First-principles data

Formula  Space group  Method  Remark  Formation energy from the elements [eV/atom]
Pb4GeSn3  P-43m  AM05  doubtful: it includes the strain energy of another functional's geometry  0.2
Ir3Ge  I4/mcm  r²SCAN+SOC  -  -0.1
NbW3Ru2C3  P3m1  revTPSS  doubtful: it includes the strain energy of another functional's geometry  0.1
W2RuCuAl8  P312  HSE06 hybrid DFT  doubtful: it includes the strain energy of another functional's geometry  -0.1
BeInAlS4  I-4  DFT (PBEsol)  -  -0.9
AgPdZn2  P4/mmm  r2SCAN meta-GGA  -  -0.3
TiTa2Mo5  I4/mmm  DFT (PBEsol)  -  -0.1
ScCdGaAl  Pmmm  r²SCAN+SOC  -  -0.4